| Crystal | Symmetry | System | Method | Remark | Result |
|---|---|---|---|---|---|
| amorphous Al2O3 with 7.2 OH/nm² | - | trimethylaluminium adsorbed on a full inhibitor layer of aniline (bound by aniline + OH* → C6H6N* + H2O; 4.5 per nm²), 1.11 nm² cell | r2SCAN+rVV10 | one patch of a glass that a learned potential made; the slab has a lower form | closest approach of the molecule's Al to any inhibitor C atom 2.53 Å; precursor Al height above the top non-hydrogen atom of the undisturbed layer 2.0 Å; q_Bader of the adsorbed molecule -0.02 e |
| amorphous In-Ga-O with In:Ga = 3:1 | - | In atom (bonded to 6 O at 2.10 to 2.41 Å) (the lower in coupling of 2 such), defect-free, quenched sample 4 | r2SCAN with semicore states | such values missed their lab check, which had only other elements; a learned potential made the glass | ¹¹⁵In NMR quadrupolar coupling parameter C_Q -155 MHz |
| LuCu2Si2 | I4/mmm, #139 | r2SCAN structure | r2SCAN + SOC | - | (ρ₀λ)_a, constant mean free path 18.1 ×10⁻¹⁶ Ω m²; c-axis ρ₀λ figure of merit in the constant-mean-free-path approximation 18.2 ×10⁻¹⁶ Ω m²; ρ·λ (constant-MFP model, with ρ taken as 3/Tr σ) 18.1 ×10⁻¹⁶ Ω m² |
| InGaZnO4 with an amorphous structure | - | O atom (bonded to 2 In and 1 Zn; 3.17 Å from the defect) at an O vacancy (charge 0; the missing O was bonded to 1 In, 1 Ga and 1 Zn; nearest metals Zn at 1.6 Å, Ga at 1.9 Å, In at 1.9 Å, Ga at 2.6 Å and Ga at 3.0 Å) | DFT-r2SCAN | such values missed their lab check; a learned potential made the glass | ¹⁷O quadrupolar coupling constant C_Q 5.74 MHz; quadrupole asymmetry parameter η 0.49 |
| adsorbed TiI4 on Si-terminated C54-TiSi2(111) | - | - | detailed balance with unit sticking on r2SCAN+rVV10//rev-vdW-DF2 | the same calculation in rev-vdW-DF2 missed its lab check on binding energies; some starts fell apart, so it may be short-lived | desorption rate constant at 200 °C, log10(k/s⁻¹) 2.9; desorption rate constant at 300 °C, log10(k/s⁻¹) 5.3; desorption rate constant at 400 °C, log10(k/s⁻¹) 7.0 |
| amorphous Si3N4 with 4.3×10¹⁴ cm⁻² NH2 and 4.3×10¹⁴ cm⁻² NH | - | reaction AsH3 → AsH2* + H* (with the H going to the surface's N, opening one of the surface's Si-N bonds), 1.16 nm² cell, gas at 10 Pa | transition-state theory on rev-vdW-DF2//r2SCAN+rVV10 | this method missed its lab check on sticking probabilities; its edge-sharing tetrahedra may be unusually reactive; one patch of a glass that a learned potential made; the slab has a lower form | activation energy of the reaction from the adsorbed state, from the local Arrhenius slope at 250 °C 1.10 eV; log10 of the rate constant from the adsorbed state in s⁻¹ at 250 °C 1.7; log10(k_rev/s⁻¹) at 250 °C 5.4; log10 of the one-way (forward) rate per site in s⁻¹ at 250 °C, with no reverse reaction -6.8 |
| W(110), with half a layer of O in threefold hollows (2×1) | - | reaction Hf(NMe2)4 → C8H23HfN4* + H* (by C-H scission, on the surface's metal atoms; Hf(NMe2)4 = tetrakis(dimethylamido)hafnium), 1.13 nm² cell | RPBE//r2SCAN+rVV10 | r2SCAN+rVV10 missed its lab check on barriers | transition-state level, with the zero of energy at the separated reactants 1.19 eV |
| a 6-atom Ti cluster on Ti(0001) | - | lowest form found, unreacted with the surface | DFT-PBEsol | the same calculation in r2SCAN+rVV10 missed its lab check; the program warned about an electronic state; the slab's magnetism may be an artefact | E_b/n relative to isolated adatoms (positive = attractive) 0.45 eV; energy to remove one atom from the cluster as an isolated adatom 0.60 eV; E/atom above the bulk metal 0.29 eV; average energy per atom needed to remove all atoms of the cluster from the surface to vacuum as free atoms 5.53 eV; E_4 + E_2 − E_N (adsorbed clusters, N the total number of atoms) 0.92 eV; E_3 + E_3 − E_N (adsorbed clusters, N the total number of atoms) 0.25 eV |
| gaseous GaMeCl2 | - | name: dichloro(methyl)gallium | PBE0-D3(BJ)//ωB97X-D3(BJ) | - | first vertical ionization energy 10.76 eV |
| bare Mo(110) | - | Si atom (in SiH; bonded to H, and to 4 Mo of the surface) of reacted SiH4 (split into SiH (on Mo) and 3 × H (on Mo)), coverage 0.89 per nm² | r2SCAN on r2SCAN+rVV10 geometries | other products may be lower | ground-state Bader charge of Si 0.48 e; Bader charge on core-ionised Si, counting the hole's positive charge -0.26 e; core-hole-induced increase in the adsorbate's Bader electron count (overestimates CT) 1.41 |
| single W adatom on the Cu(100) surface alloy with 25 at.% Si in the outermost layer | - | - | r2SCAN+rVV10 | this method missed its lab check on metal adatoms; functionals disagree on its spin; the added element's arrangement is assumed; one such structure, met by chance | E_ads relative to the isolated atom, incorporated or surface-restructured configuration -5.552 eV |
| gas-phase reaction AlMe2(OMe) → AlMe(OMe) + Me | - | - | CCSD(T)//PBE0-D3(BJ) | not checked against measurements | reaction enthalpy for bond cleavage at 298 K 344.7 kJ/mol |